Simulation summary

Q: What does r²SCAN+DMFT at 600 K give for Ruddlesden–Popper Sr₃V₂O₇ (double counting: following, bands: r2scan, kelvin: 600) (remark: with mostly assumed scattering)?
A: The electronic thermal conductivity κe in the paramagnetic state at 600 K from DMFT is 7.0 W m-1 K-1.

Q: What does r²SCAN+DMFT at 600 K with a fixed double counting give for ErCoGe [P6̄2m] (double counting: fixed, bands: r2scan, kelvin: 600) (remark: with mostly assumed scattering)?
A: The electronic thermal conductivity κe in the paramagnetic state at 600 K from DMFT is 11.0 W m-1 K-1.

Task: estimate the r²SCAN+DMFT at 600 K with a fixed double counting result for MnGa2Al2 [Pn-3m] (double counting: fixed, bands: r2scan, kelvin: 600) (remark: with mostly assumed scattering).
Answer: electronic thermal conductivity κe in the paramagnetic state at 600 K from DMFT 20.1 W m-1 K-1

Q: What does r²SCAN+DMFT at 600 K give for Sr₃TiV₂O₉ [P3̄m1] (double counting: following, bands: r2scan, kelvin: 600) (remark: with mostly assumed scattering)?
A: The electronic thermal conductivity κe in the paramagnetic state at 600 K from DMFT is 5.8 W m-1 K-1.

Task: estimate the r²SCAN+DMFT at 600 K with a fixed double counting result for MgCo₆GaGe₅ [P6̄m2] (double counting: fixed, bands: r2scan, kelvin: 600) (remark: with mostly assumed scattering).
Answer: electronic thermal conductivity κe in the paramagnetic state at 600 K from DMFT 30.9 W m-1 K-1

Q: What does r²SCAN+DMFT at 600 K give for TiIr₃O₈ [Immm] (double counting: following, bands: r2scan, kelvin: 600) (remark: with mostly assumed scattering)?
A: The electronic thermal conductivity κe in the paramagnetic state at 600 K from DMFT is 7.7 W m-1 K-1.

Q: What does r²SCAN+DMFT at 600 K with a fixed double counting give for Co₅CdIn₁₀ [Pm] (remark: with mostly assumed scattering)?
A: The electronic thermal conductivity κe in the paramagnetic state at 600 K from DMFT is 8.8 W m-1 K-1.

Task: estimate the r²SCAN+DMFT at 600 K with a fixed double counting result for Co2B [I4/mcm] (double counting: fixed, bands: r2scan, kelvin: 600) (remark: with mostly assumed scattering).
Answer: electronic thermal conductivity κe in the paramagnetic state at 600 K from DMFT 28.7 W m-1 K-1

Q: What does r²SCAN+DMFT at 600 K give for SrLaRh₂O₆ [Pmn2₁] (double counting: following, bands: r2scan, kelvin: 600) (remark: with mostly assumed scattering)?
A: The electronic thermal conductivity κe in the paramagnetic state at 600 K from DMFT is 2.7 W m-1 K-1.

Q: What does r²SCAN+DMFT at 600 K with a fixed double counting give for Sc₄Co₂Cd₂In₃ [P2/m] (remark: with mostly assumed scattering)?
A: The electronic thermal conductivity κe in the paramagnetic state at 600 K from DMFT is 32.4 W m-1 K-1.

Task: estimate the r²SCAN+DMFT at 600 K with a fixed double counting result for CoZn3 [P63/mmc] (double counting: fixed, bands: r2scan, kelvin: 600) (remark: with mostly assumed scattering).
Answer: electronic thermal conductivity κe in the paramagnetic state at 600 K from DMFT 52.1 W m-1 K-1

Q: What does r²SCAN+DMFT at 600 K with a fixed double counting give for FeCoSi₄ [Cmce] (double counting: fixed, bands: r2scan, kelvin: 600) (remark: with mostly assumed scattering)?
A: The electronic thermal conductivity κe in the paramagnetic state at 600 K from DMFT is 10.5 W m-1 K-1.

Task: estimate the r²SCAN+DMFT at 600 K result for SrLaNi₂O₆ [Fm3̄m] (double counting: following, bands: r2scan, kelvin: 600) (remark: with mostly assumed scattering).
Answer: electronic thermal conductivity κe in the paramagnetic state at 600 K from DMFT 19.1 W m-1 K-1

Q: What does r²SCAN+DMFT at 600 K with a fixed double counting give for CaDy₃WMn₃B₁₆ [Pm] (double counting: fixed, bands: r2scan, kelvin: 600) (remark: with mostly assumed scattering)?
A: The electronic thermal conductivity κe in the paramagnetic state at 600 K from DMFT is 4.6 W m-1 K-1.

Q: What does r²SCAN+DMFT at 600 K give for zinc-blende CoN (remark: with mostly assumed scattering)?
A: The electronic thermal conductivity κe in the paramagnetic state at 600 K from DMFT is 83.6 W m-1 K-1.